First-principles data

PtTe in R-3m, isolated In solute atom | r2SCAN+rVV10 (remark: it replaces Te; with a chemical potential of -0.73 eV for the replaced atom) | solution enthalpy referenced to the pure solute element: -0.40 eV